DFT results

formula	space group	system	method	remark	result
gas-phase formation of TaH3Cl2 and AlH2(CH3) from TaH2(CH3)Cl2 and AlH3 via ligand exchange	-	-	PBE0-D3(BJ)//ωB97X-D3(BJ)	not checked against measurements	reaction enthalpy at 298 K -4.5 kJ/mol
interstitial hydrogen in amorphous indium aluminum zinc oxide (In:Al:Zn = 3:1:2)	-	mean over sites	HSE06 (relaxed in HSE06)	a learned potential made the glass; not checked against measurements; some of its traps are shallow in r2SCAN, and may ionise in a larger cell	energy as a hydroxyl beside two trapped electrons less that as a hydride (charge -1) -0.59 eV
Si0.5Ge0.5(100)-(2×1), with one H on each dimer atom	-	band of the wag of CH2 bonded to C and N (3 modes per cell) at the reacting site after the step Si-H* + Hf(NEtMe)4 → Si-Hf(NEtMe)3* + HNEtMe, 1.2 nm² cell	rev-vdW-DF2	one random arrangement of the alloy; the product may have lower forms	harmonic wavenumber (intensity-weighted mean) 1326 cm-1
amorphous In-Ga mixed oxide with a molar In-to-Ga ratio of 1:2	-	O vacancy (charge +1; the missing O was bonded to 1 In and 2 Ga; nearest metals Ga at 1.8 Å, Ga at 1.9 Å, In at 2.0 Å, Ga at 3.0 Å and Ga at 3.3 Å)	HSE	not checked against measurements; a learned potential made the glass	energy relative to the mean of the two neighbouring charge states (positive if this form is never stable) 1.10 eV
sphalerite-structure AlN:(Be,Ti) with 4.17 at.% Be and 4.17 at.% Ti relative to all cations	-	stress-free, one quasi-random Al44Be2Ti2N48 cell	r²SCAN	not checked against measurements	lattice constant a 4.367 Å
single vanadium adatom on a bare GaN(10-10) surface	-	-	r2SCAN+rVV10	this method missed its lab check on metal adatoms; a lower site may have been missed; functionals disagree on its spin; one such structure, met by chance	adsorption energy from the free atom, once it has entered or rearranged the surface -4.889 eV
the reaction SiH3N(CH3)2* → N(CH3)2* + SiH3* on Si-terminated TaSi2(10-12) precovered with 6.5 I per nm²	-	1.53 nm² cell	optB88-vdW//rev-vdW-DF2	the same calculation in rev-vdW-DF2 missed its lab check on clean surfaces' barriers; the surface itself rearranges; an adsorbed state may be short-lived; it may split as it lands; the layer rearranges into a higher form than its reference, and a lower one may exist; the search may have missed a lower arrangement of the layer	activation barrier from the adsorbed reactant 3.20 eV
amorphous In-Zn mixed oxide with a molar In-to-Zn ratio of 1:5	-	Zn atom (bonded to 5 O; 3.96 Å from the defect) at an O vacancy (charge 0; the missing O was bonded to 4 Zn; nearest metals Zn at 1.7 Å, Zn at 1.7 Å, Zn at 1.8 Å, Zn at 2.4 Å and Zn at 3.2 Å)	LAK on r2SCAN geometries	such values missed their lab check; a learned potential made the glass; the sign means little, as η is near 1	quadrupole coupling C_Q of ⁶⁷Zn 21.8 MHz
Ir(111) slab with a p(2×2) array of O adatoms in threefold fcc positions (¼ monolayer)	-	Ir atom (bonded to 9 C) of intact adsorbed (1,5-cyclooctadiene)(ethylcyclopentadienyl)iridium, coverage 0.98 per nm²	r2SCAN ΔSCF on r2SCAN+rVV10 geometries	not checked against measurements; less sure for a transition metal in a compound	core-level Ir 4f7/2 binding-energy shift (relative to Ir bonded to 9 C in gaseous Ir(EtCp)(cod), after adding the adsorbate-free surface's work function) 0.76 eV; initial-state part of the Ir 4f7/2 shift (relative to Ir bonded to 9 C in gaseous Ir(EtCp)(cod), after adding the adsorbate-free surface's work function) 2.32 eV; final-state (screening) part of the Ir 4f7/2 shift (relative to Ir bonded to 9 C in gaseous Ir(EtCp)(cod), after adding the adsorbate-free surface's work function) -1.56 eV
bare (1-102) surface of α-Al2O3	-	Hf atom (bonded to 4 Cl, and to 2 O of the surface) of intact adsorbed HfCl4, coverage 0.82 per nm²	r2SCAN ΔSCF on r2SCAN+rVV10 geometries	its lab check passed, but had no case like this; its calibration, in a metal, may not carry over; less sure for a transition metal in a compound	core-level Hf 4f7/2 binding energy (from the vacuum level of the adsorbate-free surface, calibrated to one measured line) 22.39 eV
baddeleyite-type hafnium(IV) oxide	-	nitrogen on the oxygen site next to tantalum on the hafnium site, charge -1, spin 1/2, on the O site with 4 Hf at a mean 2.20 Å, about C1 symmetry, nucleus: Hf with 6 O at 2.06 to 2.26 Å and 1 N at 2.11 Å, 3.48 Å from the atom with the most spin	DD-PBE0 on HSE06 geometries	hardly checked against measurements for such a metal; the isotropic part lacks core polarization	isotropic ¹⁷⁷Hf hyperfine coupling a 20.6 MHz; axial ¹⁷⁷Hf hyperfine coupling b (A∥ = a + 2b) -0.58 MHz
amorphous In-Zn mixed oxide with a molar In-to-Zn ratio of 5:1	-	In atom (neighbours O at 2.14, 2.15, 2.16 and 2.26 Å; H at 1.79 Å; nearest metal Zn at 3.04 Å; 1.79 Å from the defect) at an O vacancy holding one H (charge +1; as H on metal; the missing O was bonded to 4 In; nearest metals In at 2.0 Å, In at 2.4 Å, In at 2.4 Å, In at 2.9 Å and In at 3.4 Å)	r²SCAN	not checked against measurements; a learned potential made the glass; without the cell's charged background, about 0.2 eV higher per unit of positive charge; with the core hole its sign may differ	initial-state In 1s binding-energy shift (relative to its element's mean in the defect-free film) 0.38 eV; initial-state In 1s binding-energy shift (relative to the same atom without the defect) 0.40 eV
amorphous 10:1:1 indium-gallium-zinc oxide	-	O atom (bonded to 3 In and 1 Ga at 1.95 to 2.20 Å), defect-free, quenched sample 6	LAK on r2SCAN geometries	such values missed their lab check; a learned potential made the glass	quadrupole coupling C_Q of ¹⁷O 3.29 MHz
(0001)-oriented AlN with three-quarters of a monolayer of fluorine atoms, referenced to the topmost aluminum layer	-	O atom (bonded to H and C, and to Al of the surface; donating an H bond to F) of intact adsorbed acetic acid, coverage 1.00 per nm²	r2SCAN ΔSCF on r2SCAN+rVV10 geometries	not checked against measurements; the slab has an unscreened polarization field; a bond of the surface opens	core-level O 1s binding-energy shift (relative to O bonded to H and C in gaseous AcOH) 1.20 eV; initial-state part of the O 1s shift (relative to O bonded to H and C in gaseous AcOH) 3.06 eV; final-state (screening) part of the O 1s shift (relative to O bonded to H and C in gaseous AcOH) -1.86 eV
strontium- and hafnium-codoped wurtzite AlN, with 12.5% and 12.5% of cation sites occupied, respectively	-	stress-free, one quasi-random Al36Sr6Hf6N48 cell	r2SCAN+rVV10	this method missed its lab check	optical permittivity perpendicular to c 4.93; optical permittivity along c 5.09
Rh	Fm-3m	kink in the A step (close-packed, with a square microfacet) on the (111) surface, unreconstructed, from the vicinal (15 13 23) surface with kinks 12.0 Å apart and terraces 8.7 Å wide, for the Rh atom with 11 neighbours within 3.20 Å	GGA-PBEsol	-	outward displacement from the bulk site (normal to the vicinal surface) 0.04 Å; mean change in its bond lengths from the bulk -0.3 %; centre of its occupied d states (relative to the Fermi level) -2.93 eV